With HSE06, we obtain for cubic CaAg$_{2}$In [Fm$\bar{3}$m, No. 225] (remark: without LO-TO splitting) a highest zone-center phonon of 194 cm-1.
With HSE06, we obtain for Al2Si2O7 [C2/m] (on the lattice of Sc2Si2O7) a mean distance to the nearest neighbour of 1.725 Å and a mean distance from the Al site to its 6 nearest neighbours of 2.085 Å.